Simulation summary

* amorphous oxide with a metal composition of In:Ga:Zn = 10:1:1, O atom (bonded to 3 In and 1 Zn; 3.15 Å from the defect) at interstitial H (charge +1; as a hydroxyl; nearest metals In at 2.7 Å, In at 2.7 Å, In at 2.9 Å, Zn at 3.1 Å and In at 3.1 Å): DFT (r2SCAN) (remark: such values missed their lab check; a learned potential made the glass) quadrupole coupling C_Q of ¹⁷O 3.60 MHz, field-gradient asymmetry η 0.27
* hexagonal lanthanum(III) oxide, fluorine atom occupying an oxygen lattice site paired with a silicon atom occupying a lanthanum lattice site, charge +1, spin 1/2, on the O site with 6 La at a mean 2.73 Å, about C1 symmetry, nucleus: Si with 4 O at 1.65 to 1.68 Å, part of the defect, 3.97 Å from the atom with the most spin: hybrid DFT (HSE06) (remark: this charge is never the stable one; the cell is far too small for this state; the isotropic part lacks core polarization) isotropic ²⁹Si hyperfine coupling a -15.4 MHz, axial ²⁹Si hyperfine coupling b (A∥ = a + 2b) -0.33 MHz
* oxygen vacancy in amorphous In–W–O (In:W = 14:1), mean over 7 sites with 4 In around the O site: hybrid DFT (HSE06) (remark: a learned potential made the glass; not checked against measurements; the RPA puts such levels lower in energy; single trapped electrons weren't searched, and may be lower in hybrids; some of its traps are shallow in r2SCAN, and may ionise in a larger cell; leaves out sites that trap nothing; at some sites another trap is over 1 eV lower) transition level below conduction band (+2/0, with both charges kept at one site) -0.23 eV
* CC(O)CHC(C)O(ads) → CCCHC(C)O(ads) + O(ads) on Al/Cu-terminated η2-CuAl(001) in the b < c < a axis setting: harmonic transition-state theory on RPBE//rev-vdW-DF2 (remark: the surface itself rearranges) log10 of the forward rate constant in s⁻¹ (200 °C) 4.2, log10 of the forward rate constant in s⁻¹ (300 °C) 5.8, log10 of the forward rate constant in s⁻¹ (400 °C) 6.9, log10 of the backward rate constant in s⁻¹ (300 °C, per site at unit coverages) -3.6
* O interstitial near where HfO$_2$ meets the (0001) face of GaN, 4.4 Å into the amorphous HfO2 from interface 2, the N face, (000-1), of GaN against HfO2, bonded to 3 Hf + 1 O at charge 0, bonded to 4 Hf at charge -2: hybrid DFT (HSE06) (remark: one site in one model; a metastable level; not converged with the cell's size; this method missed its lab check; includes rebonding) vertical level above valence band of GaN (charge -1 to -2) 2.47 eV, relaxation energy after the vertical transition (charge -1 to -2) 1.83 eV, mass-weighted displacement ΔQ between the charge states (-1/-2) 6.9 amu^½ Å
* amorphous In-Ga-Zn oxide (In:Ga:Zn = 2:3:1), H atom (neighbours Ga at 1.57 Å (which has 3 O); nearest O at 2.49 and 2.64 Å) at an O vacancy with one H 6.0 Å away (charge 0; as H on metal; the missing O was bonded to 1 In and 2 Ga; the metals nearest to the vacant site are In at 2.0 Å, Zn at 2.2 Å, Ga at 2.5 Å, Ga at 3.0 Å and In at 3.1 Å): HSE06 on r²SCAN geometries (remark: a learned potential made the glass; this form is never the stable one in HSE06) net s spin on the atom (in its PAW sphere) 0.001 electrons
* gas-phase ligand scrambling SiH$_2$F$_2$ + SiH$_4$ → 2 SiH$_3$F: ωB97X-D3(BJ) Si-F distance (reacting bond in the first reactant) 1.59 Å, Si-F Mayer bond order (reacting bond in the first reactant) 1.12, Hirshfeld charge on the Si in the first reactant 0.53 e, Si-H distance (reacting bond in the second reactant) 1.48 Å, Si-H Mayer bond order (reacting bond in the second reactant) 0.96, Hirshfeld charge on the Si in the second reactant 0.29 e
* bixbyite indium sesquioxide, nitrogen atom occupying an oxygen lattice site paired with a missing indium atom, on the In site with 6 O neighbours at a mean 2.19 Å, net spin 0 μB at charge +2 and 1 μB at charge +1: DD-r²SCAN (remark: it has rearranged away from the named sites; one charge is never the lowest (negative U); the host also self-traps holes; from an extrapolated curve; such barriers missed their lab check, and real ones can be far lower) Marcus capture barrier (hole capture at charge +1) 0.18 eV
* adsorbed N atom on the Nb(110) surface, 1.6 N atoms/nm², most stable site: rev-vdW-DF2 largest displacement of a host atom 0.37 Å, strain energy of the host lattice 0.59 eV
* bare (100)-oriented TiC surface, ordered monolayer of the phosphonic acid C8H19O3P (R-PO(OH)2 → RPO3H* + ½ H2, R = octyl): BEEF-vdW on rev-vdW-DF2 geometries (remark: not checked against measurements; a small difference, which magnifies errors) reaction energy per added molecule (on going from 3.06 to 3.57 per nm², negative if favourable) -2.1 eV, reaction energy per added molecule (on going from 3.57 to 4.29 per nm², negative if favourable) -1.1 eV
* Sn diffusion along the coincidence interface of Cu(111) with Ti-terminated TiN(111), matched at 4:3 surface cells, rotated by 30°, TiN strained by -2.4% and -2.4%: DFT (PBEsol) (remark: the same calculation in r2SCAN missed its lab check; an idealized interface) segregation energy from its most stable site in bulk Cu (negative if bound) -0.38 eV
* rock salt magnesia, boron atom occupying a magnesium lattice site paired with a boron atom occupying a magnesium lattice site, charge -1, spin 1/2, about C2v symmetry, nucleus: B with 2 O at 1.44 to 1.50 Å, 1 B at 1.55 Å and 1 Mg at 2.39 Å, part of the defect and with the most spin, mean of 2 alike: r²SCAN on HSE06 geometries quadrupole coupling eQVzz/h of ¹¹B -2.50 MHz, net spin on the atom (in its Voronoi cell) 0.321 electrons
* Ru(0001) with a quarter monolayer of atomic oxygen adsorbed at hcp hollows in a (2×2) arrangement, C atom (in CH3ClSi; bonded to 3 H and Si) of reacted SiMeCl3 (split into CH3ClSi (on O and Ru) and 2 × Cl (on Ru)), coverage 0.99 per nm²: r²SCAN on r²SCAN+rVV10 geometries (remark: other products may be lower) Bader charge of C (ground state) -0.79 e, Bader charge of C (with the core hole, counting its charge) -1.40 e, adsorbate's gain of Bader electrons with the core hole (which overstates the charge transfer) 0.74
* the reaction OCFO* → CO2* + F* on Cu(111): harmonic transition-state theory on RPBE//rev-vdW-DF2 log10 of the forward rate constant in s⁻¹ (200 °C) 8.4, log10 of the forward rate constant in s⁻¹ (300 °C) 9.4, log10 of the forward rate constant in s⁻¹ (400 °C) 10.0, log10 of the backward rate constant in s⁻¹ (300 °C, per site at unit coverages) 3.2
* HZO (Pc), lanthanum atom occupying a zirconium lattice site paired with the hydrogen interstitial, polar orthorhombic phase, Hf and Zr in alternate (001) planes, charge +1, spin 1/2, about C1 symmetry, nucleus: Zr with 7 O at 2.02 to 2.27 Å, 2.12 Å from the atom with the most spin: PBEsol on HSE06 geometries (remark: a lower, rearranged state exists; the isotropic part is numerically unsure by about 3 MHz; the isotropic part lacks core polarization) isotropic ⁹¹Zr hyperfine coupling a 11.2 MHz
* gas-phase oxidative-addition pathway from RuH$_2$(PF$_3$)$_3$ + SiH$_2$Cl$_2$ to RuH$_2$(SiH$_2$Cl)Cl(PF$_3$)$_3$: ωB97X-D3(BJ) (remark: an atom bridges the metal and another atom in the product) Hirshfeld charge on the Ru in the product 0.05 e